Computed values

G0W0 from r2SCAN, with spin-orbit coupling where it matters, at 300 K predicts that lead metaniobate in P3̄1c, #163 (start: r²SCAN, carriers: holes) has a density-of-states mass of the holes by G0W0 of 0.85 mₑ.